Simulation summary

| formula | space group | case | method | remark | isotropic ¹⁷⁷Hf hyperfine coupling a [MHz] | axial ¹⁷⁷Hf hyperfine coupling b (A∥ = a + 2b) [MHz] |
|---|---|---|---|---|---|---|
| monoclinic hafnium dioxide | P2_1/c | In_Hf-Sc_Hf, charge -1, spin 1/2, about C1 symmetry, nucleus: Hf with 7 O at 2.05 to 2.25 Å, 2.1 Å from the atom with the most spin | DD-PBE0 on HSE06 geometries | a lower, rearranged state exists; the isotropic part lacks core polarization | -17.7 | -0.70 |